First-principles data

Calculations on the N-Si pair (N_{i}–Si_{Al}) in AlN (charge +1, spin 1/2, about Cs symmetry, nucleus: Al with 4 N at 1.87 to 1.88 Å, 3.7 Å from the atom with the most spin, mean of 2 alike) with HSE06 (remark: the isotropic part lacks core polarization) yield a ²⁷Al isotropic hyperfine coupling constant of 3.91 MHz and an axial part b of the aluminum-27 hyperfine interaction (A∥ = A_iso + 2b) of 0.57 MHz. Calculations on the H-N pair (H_{i}–N_{O}) in θ-Al2O3 (C2/m, #12) (charge +1, spin 1/2, on the O site with 3 Al at a mean 1.79 Å, about C1 symmetry, nucleus: Al with 3 O at 1.75 to 1.79 Å and 1 N at 1.83 Å, 1.83 Å from the atom with the most spin) with r²SCAN on HSE06 geometries (remark: this charge is never the stable one; the isotropic part lacks core polarization) yield a ²⁷Al isotropic hyperfine coupling constant of -35.4 MHz and an axial part b of the aluminum-27 hyperfine interaction (A∥ = A_iso + 2b) of -0.64 MHz.